Compound	Symmetry	Case	Method	Remark	Result
TiV2Se6	-	Fe_V in a sheet, 1 in every 6 substituted	DFT-PBEsol	-	work function 5.14 eV
Sr3CaRu2O9	P21/c	Zr substituting for Sr (site 3 of 3), 1 in 12	DFT (r2SCAN)	not the ground state	unit-cell parameter a 13.90 Å; unit-cell parameter b 5.749 Å; lattice parameter c 9.800 Å; average bond length at the dopant site (8 nearest neighbors) 2.377 Å; change in average atomic volume -1.151 %
K3Ta2NbO9	Cmmm	neutral Ta vacancy, 30-atom cell	DFT (r2SCAN)	-	calculated largest gap near E_F 2.005 eV; calculated E_LUMO − E_HOMO 0.000 eV
tavorite LiNiSO4F	-	neutral Va_O (site 2 of 4), calculated in a cell of 32 atoms	hybrid DFT (HSE06)	-	calculated largest gap near E_F 4.176 eV; calculated E_LUMO − E_HOMO 4.176 eV; total spin moment m_s of the cell 0.000 μ_B; largest local magnetic moment (spin contribution) 1.786 μ_B
Ca4Mg4Si3Ge	No. 107	-	DFT (r2SCAN)	-	enthalpy of mixing ΔH_mix from the P4/nmm end members CaMgGe and CaMgSi -0.036 meV atom⁻¹
silver(II) sulfate(100)	No. 82	film thickness 5.9 Å	HSEsol	-	work function 7.98 eV
YZnGa2	No. 123	Ca_Y, 1 in every 8 substituted	DFT (r2SCAN)	-	unit-cell parameter a 4.233 Å; lattice parameter c 4.200 Å; average bond length at the dopant site (12 nearest neighbors) 2.981 Å; change in average atomic volume 0.294 %
Sc6Au5Ga(010)	No. 65	film thickness 21.4 Å	DFT (r2SCAN)	-	calculated band gap 0.00 eV
AgCuSn(110)	No. 216	film thickness 8.6 Å	HSE12s	doubtful: it includes the strain energy of another functional's geometry	specific surface energy 0.75 J m⁻²
RhNi3Ge4	No. 6	neutral Va_Ni (site 1 of 3), calculated in a cell of 32 atoms	DFT-PBEsol	-	average DOS within approximately ±0.4 eV of the Fermi level 0.338 states/eV per atom
Nb3V2W3	No. 65	-	HISS	-	average DOS within approximately ±0.4 eV of the Fermi level 0.791 states/eV per atom; enthalpy of mixing ΔH_mix from the Cmmm end members V5W3 and Nb5W3 32.09 meV atom⁻¹
Sr3Ca4	I4/mmm	-	r2SCAN+rVV10	-	average DOS within approximately ±0.2 eV of the Fermi level 1.343 states/eV per atom